Computed values

Formula & Space group & System & Functional & Theoretical minimum direct band gap [eV] \\
\hline
ZnSiN2 & R3m & at 5 GPa & MS2 & 1.006 \\
WMoS$_2$Te$_2$ & P3m1, No. 156 & - & rVV10 & 1.155 \\